bromargyrite (AgBr) by LDA -> arithmetic mean of the Voigt and Reuss shear moduli 12.50 GPa, E_Hill 35.20 GPa, elastic stiffness c11 97.62 GPa, elastic stiffness c12 46.77 GPa, elastic stiffness c44 7.44 GPa, Poisson's ratio νH in the Hill approximation 0.408; vs experiment: shear modulus 8.7 GPa (treated as isotropic solid), Young's modulus 24.7 GPa, C11 56.3 GPa (bromyrite, single crystal, 299 K), C12 33 GPa (rock-salt, single crystal, 300 K), C44 7.25 GPa (single crystal), Poisson's ratio 0.397 (NaCl type, polycrystal, Voigt average from single-crystal elastic constants)
BiTeO (I4/mmm) by PET-OMAD-S (machine-learned potential) -> arithmetic mean of the Voigt and Reuss shear moduli 13.98 GPa, E_Hill 39.26 GPa, elastic stiffness c11 106.9 GPa, elastic stiffness c12 66.55 GPa, elastic stiffness c13 41.71 GPa, elastic stiffness c33 104.9 GPa